Calculated properties

SrV6O11 [Ama2] by r2SCAN+U -> rigidity modulus 84 GPa, Young's modulus E 220 GPa
S4 Si1 Sn1 [I-4, #82] by r²SCAN -> volume per atom 26 Å³ per atom
Au1 N1 Sc3 [Imma, #74] by r²SCAN -> heat of formation -1.3 eV atom⁻¹
CaV2O5 [Pmmn] by HSE -> heat of formation -2.9 eV atom⁻¹